First-principles data

- YInSSe<sub>2</sub> in No. 160, 2D sheet, layer count 1: HSE06@PBE calculated E<sub>g</sub>^dir 2.824 eV
- Al<sub>2</sub>AsSb(11-20) slab in No. 160, slab thickness = 6.3 Å: PET-OMat-S+D3(BJ) (machine-learned potential) surface energy per unit area 0.81 J/m²
- GaSe in P-6m2, sheet, 1 layer: PET-OMat-S+D3(BJ) (machine-learned potential) cleavage energy 0.30 J/m²
- Cd<sub>6</sub>SSe<sub>3</sub>Te<sub>2</sub> in No. 156: DFT (PBEsol) compression modulus 49 GPa
- Bi<sub>2</sub>Sb<sub>2</sub>STe<sub>5</sub> in No. 8, Mg<sub>Sb</sub> (site 1 of 2), 1 out of 6: DFT (LDA) calculated largest eigenvalue gap in the neighborhood of the Fermi level 0.477 eV, calculated HOMO-LUMO gap 0.000 eV
- Li<sub>2</sub>TaNbO<sub>6</sub> in No. 146: DFT (r2SCAN) (remark: doubtful: it includes the strain energy of another functional's geometry) mixing energy relative to LiNbO<sub>3</sub> and LiTaO<sub>3</sub> in the R-3 structure 0.212 meV/atom
- HfTi<sub>2</sub>VO<sub>8</sub> in No. 2: DFT (r2SCAN) largest atomic spin magnetic moment 0.801 μ_B
- TaAsP(100) slab in No. 12, slab thickness = 12.0 Å: DFT (r2SCAN) vacuum work function 4.78 eV
- Na2HgO2 in I4/mmm, neutral Li interstitial, 25-atom cell: DFT (PBE) largest host-atom relaxation distance 0.358 Å
- Ba<sub>2</sub>IrO<sub>4</sub>, (001)-oriented film, about 13 Å thick, orientation given in the ordered crystal's axes, with strontium in place of the outermost barium: revPBE vacuum work function 1.99 eV
- chalcopyrite magnesium germanium arsenide(110) slab, slab thickness = 8.4 Å: DFT (LDA) electron affinity χ 4.44 eV
- Hg2SSe in P3m1: DFT (PBEsol) formation energy from the elements -0.18 eV atom⁻¹